crystal & case & method & remark & quadrupole coupling C_Q of ¹⁷O [MHz] & field-gradient asymmetry η \\
\hline
amorphous InGaZnO4 (cooled at 3 K/ps) & O atom (bonded to 1 In, 2 Ga and 1 Zn; 3.20 Å from the defect) at an O vacancy holding one H (charge -1; as H on metal; the missing O was bonded to 3 In; nearest metals In at 1.6 Å, In at 2.1 Å, In at 2.2 Å, Ga at 2.9 Å and Ga at 3.5 Å) & DFT-r2SCAN & such values missed their lab check; a learned potential made the glass; metals trap two of the electrons, and in HSE06 such forms are almost never as stable as charge +1 & -1.69 & 0.79 \\